CdInGaGeN4 (I-4), -3% uniaxial strain along [100] by HSE06 hybrid DFT → average electron effective mass 0.15 m_e
BiO<sub>2</sub> (C2/c, #15) by DFT-LDA → average electron effective mass 0.65 m_e